La2Fe2Al2C (C2/m)
functional: MS0
remark: doubtful: it includes the strain energy of another functional's geometry
formation energy: -0.20 eV per atom

SnGe2SeTe2 (Immm, No. 71)
functional: DFT (LDA)
remark: doubtful: it includes the strain energy of another functional's geometry
formation energy: -0.17 eV per atom

In2Pt (I4/mcm, No. 140)
functional: DFT (r2SCAN)
formation energy: -0.47 eV per atom

PdIn2 (I4/mcm)
functional: revTPSS
remark: doubtful: it includes the strain energy of another functional's geometry
formation energy: -0.41 eV per atom

C10H8As3O6V (C2, No. 5)
functional: DFT-PBEsol
remark: doubtful: it includes the strain energy of another functional's geometry
formation energy: -0.16 eV per atom

Ga2Al2NAs3 (P-4m2, No. 115)
functional: DFT (LDA)
formation energy: -0.35 eV per atom

NiAs-type IrSn
functional: RPA@r2SCAN
formation energy: -0.28 eV per atom

Rb2InAuH6 (I4/mmm, No. 139)
functional: PET-MAD-S 1.6 (machine-learned potential)
formation energy: -0.09 eV per atom